Calculated properties

With r2SCAN on HSE06 geometries, we obtain for a defect pair of an Al-on-Ga substitution and a F interstitial defect in wurtzite GaN (charge 0, spin 1/2, about Cs symmetry, nucleus: N with 4 Ga at 1.92 to 1.96 Å, 2.79 Å from the atom with the most spin, mean of 2 alike) (remark: this charge is never the stable one; in a test radical the isotropic part was over 25% off the all-electron value) an a_iso(¹⁴N) of 2.32 MHz and a ¹⁴N dipolar HFCC A_dip (A∥ = A_iso + 2A_dip) of 1.24 MHz. With r2SCAN on HSE06 geometries, we obtain for Tc on Al's site in wurtzite AlN (space group P63mc) (charge -1, spin 5/2, about C3v symmetry, nucleus: N with 4 Al at 1.89 to 1.90 Å, 3.16 Å from the atom with the most spin) (remark: in a test radical the isotropic part was over 25% off the all-electron value) an a_iso(¹⁴N) of 2.55 MHz and a ¹⁴N dipolar HFCC A_dip (A∥ = A_iso + 2A_dip) of 0.37 MHz. Calculations on Be on B's site next to a vacancy of B in h-BN (space group P63/mmc) (at the measured lattice, charge -1, spin 1/2, about C1 symmetry, nucleus: N with 2 B at 1.39 to 1.41 Å, with the most spin) with DD-PBE0 on HSE06 geometries yield an a_iso(¹⁴N) of 66.0 MHz, a ¹⁴N dipolar HFCC A_dip (A∥ = A_iso + 2A_dip) of 40.5 MHz, a ¹⁴N nuclear quadrupole coupling constant of 4.62 MHz and a net spin within the atom's Voronoi cell of 0.820 electrons.